## Zr2Bi2N (space group P-3m1)
a learned potential, which relaxed it where DFT didn't results
volume from machine-learning force field relaxation without DFT refinement: 21.45 Å³/atom
energy of formation from structural optimisation using only a machine-learning force field: -0.921 eV/atom
E_hull (ML potential only, no DFT relaxation): 64 meV atom⁻¹